formula	space group	case	theory	E_vac − E_CBM [eV]
sillimanite-type LiZn(SO4)F	-	(101) face, terminated by O (out of SOF) over 2 O, ZnO, S2O (out of S2O2) and ZnO, from the bulk band edges	r2SCAN	3.5
monoclinic Ba2Ta6O15(TeO3)2	No. 12	(20-1) face, terminated by half a plane of O over O, from the bulk band edges	HSE06	4.0
orthorhombic Cd4Te3S	No. 25	(001) face, terminated by half a plane of Cd over 2 Te, from the bulk band edges	r2SCAN+rVV10	4.3
tetragonal MgZn3Te4	No. 121	(102) face, terminated by MgZn3Te4 over MgZn3Te4, from the bulk band edges	r2SCAN+rVV10	3.6
orthorhombic Cu2SiSe2S	No. 36	(310) face, terminated by Se (out of SiSe2S) over Cu, SiSeS (out of SiSe2S) and Cu, from the bulk band edges	r2SCAN	4.0
Cd4Te3Se	Pmm2	(100) surface, ending in Cd2Te2 over Cd2TeSe, from the bulk band edges	HSE06	4.4
monoclinic C6H8MnO4	No. 15	(31-1) face, terminated by H (out of HCO) over O (out of H2O), H, H (out of HC), C (out of HC), 2 H (out of H2O), C, H, CO (out of HCO) and MnHC2, from the bulk band edges	r2SCAN+rVV10	2.3
monoclinic Pd(SO4)2	No. 12	(010) face, terminated by 2 O over PdS2O4, from the bulk band edges	HSE06	6.7